Simulation summary

When MgCdGe2As4 (space group I-4, No. 82) (at 3 GPa) is calculated with r²SCAN, the volume is 23.8 A^3/atom.